## Ru3Pd2Ge2Si3 (space group Cmmm, #65), under 4.5 GPa
r2SCAN results
lattice constant a: 4.211 Å
lattice constant b: 21.25 Å
lattice constant c: 2.958 Å
density: 9.356 g/cm³
mean distance to the nearest neighbour: 2.556 Å
shortest distance from Si to its first shell of neighbours: 2.551 Å